First-principles data

According to WC, Zn2Cd2SSe3 (No. 113) (keeping the Mg2Zn2SSe3 lattice) has a median energy of optical transitions of 5.174 eV. At the revTPSS level, Cu2AlBS4 (No. 39) shows a median energy of optical transitions of 5.607 eV. According to r2SCAN, InTe-I (+2.4% uniaxial strain parallel to [001]) has a median energy of optical transitions of 3.250 eV, a strain energy of 2.913 meV per atom and a uniaxial stress σ (positive in tension) of 1.187 GPa. At the mBEEF level, MgTe (No. 225) shows a median energy of optical transitions of 4.927 eV. At the r2SCAN level, LaBiIn2O6 (Pmn21) (+1% biaxial strain in the (010) plane) shows a median energy of optical transitions of 7.149 eV. According to HSE06+BSE, In2GaAlN4 (No. 38) (-1% uniaxial strain parallel to [100]) has a median energy of optical transitions of 6.219 eV. According to SCAN, chalcopyrite MgSiAs2 has a median energy of optical transitions of 4.532 eV. According to r2SCAN, ordered Sn0.5Ge0.5O2 (No. 82) has a median energy of optical transitions of 9.568 eV. At the HSE06+BSE level, CuCN (P6mm) (on the lattice of AuCN) shows a median energy of optical transitions of 4.197 eV. At the r2SCAN level, Al6NP4As (No. 156) (under 4 GPa) shows a median energy of optical transitions of 5.511 eV. At the LAK level, HgSnSeTe (P63mc) shows a median energy of optical transitions of 3.304 eV. According to r²SCAN+D3(BJ), Zr2PtS6 (No. 162) has a median energy of optical transitions of 3.659 eV. At the TM level, GeHfO3 (No. 221) shows a median energy of optical transitions of 4.459 eV. According to PBEsol, Pb2ZnSn3S6 (No. 12) has a median energy of optical transitions of 2.563 eV. At the PBEsol level, RbAgC2 (No. 131) (keeping the CsAgC2 lattice) shows a median energy of optical transitions of 5.475 eV. At the LAK level, Sr2GeO4 (No. 139) shows a median energy of optical transitions of 10.36 eV. At the r2SCAN level, Ti4Co3IrAs4 (No. 215) shows a median energy of optical transitions of 3.389 eV. According to r2SCAN, Pb4GeS5 (No. 79) (biaxial ε∥ = -0.8%, (001) plane) has a median energy of optical transitions of 3.235 eV, a strain energy of 1.650 meV per atom and a mean in-plane stress (negative in compression) of -1.173 GPa. At the mBJ level, InAl2As3 (Cm) (Cm order) shows a median energy of optical transitions of 4.659 eV. According to evGW0@r²SCAN, LaAlSe2 (Cm) (at 6 GPa) has a median energy of optical transitions of 5.004 eV. At the PBEsol level, anticotunnite Li2O shows a median energy of optical transitions of 9.148 eV. According to rev-vdW-DF2, HfPtS3Te (No. 156) (+4.5% uniaxial deformation along [0001], cell otherwise fixed) has a median energy of optical transitions of 2.642 eV, a strain energy of 3.444 meV per atom and a uniaxial stress σ (positive in tension) of 1.070 GPa. According to revTPSS, AuCuBi2O2S2 (No. 115) has a median energy of optical transitions of 3.841 eV. According to PBEsol, Ba2MgSeO6 (No. 225) (biaxial ε∥ = -1.2%, (001) plane) has a median energy of optical transitions of 9.188 eV, a strain energy of 2.712 meV per atom and a mean in-plane stress (negative in compression) of -2.731 GPa.